First-principles data

crystal  space group  system  theory  remark  result
B2 nickel monoaluminide  -  substitutional Ga impurity at the Al site, 1 in 16  r2SCAN  doubtful: it includes the strain energy of another functional's geometry  substitutional energy 0.64 eV
monoclinic ZnCd intermetallic  #12  -  PBEsol  -  average DOS within approximately ±0.4 eV of the Fermi level 0.256 states/eV per atom; polarization-averaged intraband plasma energy 8.350 eV; product of resistivity and electron mean free path, averaged over directions 10.40 10⁻¹⁶ Ω m²; mixing energy relative to Zn and Cd in the P63/mmc structure 66.32 meV per atom
monoclinic gallium aluminum nitride Ga₃AlN₄  #6  substitutional Sn impurity at the Ga site (site 3 of 3), 16.7% Sn  PBE  -  cell parameter a 5.337 Å; b 3.245 Å; lattice parameter c 5.627 Å; average distance from the impurity site to the 4 nearest atoms 2.133 Å; ΔV/V (per-atom volumes) 6.144 %
triclinic indium gallium aluminum selenide InGaAl₂Se₆  #1  -  MACE-MPA-0 (machine-learned potential)  -  Hill-averaged shear modulus G_H 17.98 GPa; isotropic Young's modulus in the Voigt–Reuss–Hill (VRH) scheme 44.61 GPa; largest normal-mode wavenumber at the simulation cell's Brillouin-zone center 380.7 1/cm; mixing energy relative to GaAlSe₃ and InAlSe₃ in the Cc structure 2.485 meV per atom; Poisson's ratio (Hill) 0.240; isotropic aggregate V_P 3.480 km/s